Calculated properties

According to SG4, indium on the gallium site (4-fold site) in Ba2CuGa3Ge4 in No. 21 (sublattice concentration 1/9) (remark: doubtful: it includes the strain energy of another functional's geometry) has a substitution energy of 0.38 eV.
At the HSE06+D3(BJ) level, niobium on the hafnium site (site 1 of 3) in Hf3Ti2Se9Te in No. 156 (sublattice concentration 1/9) (remark: doubtful: it includes the strain energy of another functional's geometry) shows a substitution energy of 2.29 eV.
At the HSE06 level, bismuth on the selenium site in BaAg2GeSe4 in No. 23 (sublattice concentration 1/16) (remark: doubtful: it includes the strain energy of another functional's geometry) shows a substitution energy of 2.42 eV.
At the r²SCAN level, zirconium on the lead site in PbO2 in No. 62 (sublattice concentration 1/8) shows a substitution energy of -8.08 eV.
At the HSE06 level, indium on the bismuth site in Sc4BiTe3 in No. 139 (sublattice concentration 1/4) shows a substitution energy of 0.57 eV.
At the HSE06 level, fluorine on the sulfur site in Pb3SSeTe in No. 12 (sublattice concentration 1/6) (remark: doubtful: it includes the strain energy of another functional's geometry) shows a substitution energy of -1.62 eV.
At the r²SCAN level, bromine on the selenium site (next to 1 Cu and 2 Sc) in BaScCuSe3 in No. 11 (sublattice concentration 1/12) shows a substitution energy of 0.63 eV.
At the MACE-MPA-0 (machine-learned potential) level, gold on the tin site in Ti5Sn3 in No. 193 (sublattice concentration 1/12) shows a substitution energy of 0.37 eV.